Computed values

Y-Pt-Al compound Y<sub>3</sub>PtAl<sub>3</sub> (space group C2/m) by r²SCAN → ε<sub>2</sub>^inter(0.5 eV) 59, ε<sub>2</sub>^inter(0.75 eV) 49, ε<sub>2</sub>^inter(1 eV) 34, ε<sub>2</sub>^inter(1.25 eV) 25, ε<sub>2</sub>^inter(1.5 eV) 19, ε<sub>2</sub>^inter(2 eV) 13
Ag5SF2 (space group Cm) by r²SCAN → ε<sub>2</sub>^inter(0.5 eV) 3.7, ε<sub>2</sub>^inter(0.75 eV) 1.2, ε<sub>2</sub>^inter(1 eV) 1.2, ε<sub>2</sub>^inter(1.25 eV) 2.7, ε<sub>2</sub>^inter(1.5 eV) 6.5, ε<sub>2</sub>^inter(2 eV) 9.2